Calculated properties

| compound | space group | system | method | remark | total spin moment per cell [μ_B] | max. atomic spin moment m_s [μ_B] |
|---|---|---|---|---|---|---|
| PbSi5C6 | P3m1 | B on the Si site (BSi) (site 3 of 5), 1 in every 15 substituted | r2SCAN | doubtful | 0.360 | 0.052 |
| Na2CoSnO4 | C2/m | Sb on the Co site (SbCo), 1 in every 4 substituted | r2SCAN | - | 8 | 2.373 |
| BaZnPF | P4/nmm | neutral P on the Zn site (PZn), supercell of 32 atoms | PBE | doubtful | 0.186 | 0.025 |
| Cd5ZnO6 | P-3m1 | neutral missing O atom (VO) (site 3 of 3), supercell of 36 atoms | LDA | doubtful | 0.100 | 0.008 |
| rocksalt YN | - | Zr on the Y site (ZrY), 25% Zr-doped | LDA | doubtful | 0.072 | 0.023 |
| InGa3TeSe3 | P3m1 | Br on the Se site (BrSe) (site 3 of 3), 1 in every 12 substituted | r2SCAN | doubtful: the moment doesn't fit the electron count, so bands are partly filled on this k-mesh | 0.556 | 0.054 |
| Zn6S5Se | P3m1 | As on the S site (AsS) (site 5 of 5), 1 in every 20 substituted | LDA | doubtful: the moment doesn't fit the electron count, so bands are partly filled on this k-mesh | 0.554 | 0.269 |
| MgCdZnO3 | Cm | Ni on the Zn site (NiZn), 1 in every 6 substituted | HSE06 | - | 2 | 1.643 |